Simulation summary

formula; case; theory; result
bare Si(100)-p(2×2) buckled-dimer surface; etch step CHF3(g) → CHF2 (on 1 Si) + F (on 1 Si) (CHF3 breaking its C-F bond), 1.18 nm² surface cell; r²SCAN+rVV10; "zero-point correction to the activation barrier (from the adsorbed state) -0.04 eV; zero-point correction to the transition-state energy (relative to the separated reactants) -0.03 eV; zero-point correction to the adsorption energy before reaction 0.01 eV; zero-point correction to the reaction energy (from the separated reactants to the product) -0.02 eV"
α-cristobalite SiO2(101) with 4.9 single silanols per nm²; "reaction O-Hf(NEtMe)3* + H2O2 → O-Hf(NEtMe)2(OOH)* + HNEtMe (co-reactant's ligand exchange; following O-H* + Hf(NEtMe)4 → O-Hf(NEtMe)3* + HNEtMe; the grafted Hf is bonded to one O and one OH of the surface), 1.63 nm² cell"; r²SCAN+rVV10; "zero-point correction to the activation barrier (from the adsorbed state) -0.08 eV; zero-point correction to the transition-state energy (relative to the separated reactants) -0.05 eV; zero-point correction to the adsorption energy before reaction 0.03 eV; zero-point correction to the reaction energy (from the separated reactants to the separated products) 0.08 eV"